Computed values

Task: estimate the BLYP result for a (110)-oriented surface of ferrite (Fe) (film thickness 8.0 Å).
Answer: average DOS within approximately ±0.2 eV of the Fermi level 1.046 states/eV per atom, spin polarisation of the electronic states near the Fermi level -53.39 % and maximum site-projected spin moment 2.749 Bohr magnetons

Q: What does GGA-PBEsol give for the orthorhombic MgNi2P(100) surface (space group Pnma) (film thickness 6.4 Å)?
A: The average DOS within approximately ±0.2 eV of the Fermi level is 0.379 states/eV per atom.

Q: What does GGA-PBEsol give for a (010) surface slab of FeCoNi (ca. 9 Å thick, in the ordered crystal's own setting, outermost Fe sites occupied by Ru)?
A: The average DOS within approximately ±0.2 eV of the Fermi level is 1.378 states/eV per atom, the spin polarisation of the electronic states near the Fermi level is -35.99 % and the maximum site-projected spin moment is 2.597 Bohr magnetons.

Task: estimate the r²SCAN result for the ω-Zr(0001) surface (film thickness 5.2 Å).
Answer: average DOS within approximately ±0.2 eV of the Fermi level 1.331 states/eV per atom

Q: What does PW91 give for the orthorhombic Nb2RhGa(110) surface (space group Pmmm) (film thickness 11.6 Å)?
A: The average DOS within approximately ±0.2 eV of the Fermi level is 0.733 states/eV per atom.

Task: estimate the GGA-PBE result for the tetragonal IrPtO4(100) surface (space group P-42_1m) (film thickness 6.9 Å).
Answer: average DOS within approximately ±0.2 eV of the Fermi level 0.838 states/eV per atom

Task: estimate the optB88-vdW result for the tetragonal Ag2CoSn(100) surface (space group P4/nmm) (film thickness 8.2 Å).
Answer: average DOS within approximately ±0.2 eV of the Fermi level 0.826 states/eV per atom

Task: estimate the GGA-PBEsol result for a (111) film of Al3Ag (about 9 Å thick, with Ga for the outermost Ag) (remark: doubtful).
Answer: average DOS within approximately ±0.2 eV of the Fermi level 0.491 states/eV per atom

Task: estimate the GGA-PBEsol result for the (110) surface of B20 PtAl (space group P213) (6.9 Å film).
Answer: average DOS within approximately ±0.2 eV of the Fermi level 0.460 states/eV per atom

Q: What does vdW-DF-C09 give for the orthorhombic Ag2NiSn(100) surface (space group Pmn2_1) (film thickness 6.8 Å) (remark: doubtful)?
A: The average DOS within approximately ±0.2 eV of the Fermi level is 0.601 states/eV per atom.

Task: estimate the GGA-PBE result for the tetragonal YRu2Si2(100) surface (space group I4/mmm) (film thickness 8.3 Å).
Answer: average DOS within approximately ±0.2 eV of the Fermi level 0.742 states/eV per atom

Q: What does GGA-PBE give for the (010) surface of CoNiCu (space group Imm2) (3.5 Å film)?
A: The average DOS within approximately ±0.2 eV of the Fermi level is 1.234 states/eV per atom, the spin polarisation of the electronic states near the Fermi level is -75.45 % and the maximum site-projected spin moment is 1.799 Bohr magnetons.